## Ta$_2$Mg$_2$O$_7$ [C2/m, monoclinic], uniaxial [100] strain of -1.5%
HSE06 hybrid DFT results
theoretical bandgap energy: 5.43 eV

## RbYBiH [R3m], on the lattice of RbInBiH
HSE06 hybrid DFT results
electron effective mass m*: 1.64 mₑ

## CaBa$_4$O$_5$ [I4/m, tetragonal]
rSCAN results
m$_h$* (harmonic average over directions): 0.967 mₑ

## Mg3MnO4 [Pmmm], -0.8% biaxial strain in the (010) plane
DFT-LDA results
net magnetic moment μ: 0.00 μB per atom

## K$_2$O [P4$_2$/mnm, tetragonal]
HSE06 hybrid DFT results
theoretical direct band gap: 1.871 eV

## Zn$_2$Au$_2$Sr$_3$As$_4$ [P-3m1, trigonal]
PET-MAD-S 1.6 (machine-learned potential) results
E$_f$: -0.93 eV/atom

## pseudowollastonite-type SrSiO$_3$, -1.5% (010) biaxial strain
HSE06 hybrid DFT results
theoretical bandgap energy: 6.47 eV

## Be$_2$Hg$_3$Se$_3$Te$_2$ [R3m, rhombohedral], P = 4 GPa
r2SCAN meta-GGA results
electronic density of states near the Fermi level (within about 0.2 eV): 0.382 states/eV per atom

## Al2PAs [P-3m1]
TPSS results
electronic density of states near the Fermi level (within about 0.4 eV): 0.181 states/eV per atom

## NbVO$_5$ [P4/nmm, tetragonal], uniaxial [100] strain of +0.75%
HSE06+D3(BJ) results
theoretical direct band gap: 2.767 eV

## In$_4$SiS$_4$ [Cc, monoclinic], uniaxial [010] strain of +1%
SevenNet-l3i5 (machine-learned potential) results
mean atomic volume: 27.0 Å³/atom

## Cs2SiH6 [Fm-3m]
HSE06 hybrid DFT results
theoretical direct band gap: 3.800 eV
G$_{VRH}$: 8.56 GPa
polycrystalline Young's modulus (Hill): 21.84 GPa
elastic constant C$_{11}$: 27.60 GPa
elastic constant C$_{12}$: 10.54 GPa
elastic constant C$_{44}$: 8.58 GPa